Computed values

DFT-LDA gives TaNbP2 [Pmm2] (remark: doubtful) a mean Fermi velocity ⟨vF⟩ of 3.354 10⁵ m/s.
DFT (PBEsol) predicts that InSbPAs [Pmm2, orthorhombic] (remark: doubtful) has a mean Fermi velocity ⟨vF⟩ of 6.418 10⁵ m/s.
DFT-LDA gives SnCdS2 [P4mm, tetragonal] a mean Fermi velocity ⟨vF⟩ of 4.494 10⁵ m/s.
DFT (PBEsol) predicts that ordered TiSi0.5Ge0.5 [P2/m, monoclinic] (-3.6% strain along the [100] axis, no transverse cell relaxation) (remark: doubtful) has a mean Fermi velocity ⟨vF⟩ of 3.653 10⁵ m/s.